DFT-LDA gives Cs2PbCl5Br (space group I4mm) (remark: doubtful) a hole mass (harmonic mean over directions) of 1.334 m_e.
HLE17 gives Cu2AlGaSe4 (space group I-4) a hole mass (harmonic mean over directions) of 0.496 m_e and a median energy of the optical transitions of 5.472 eV.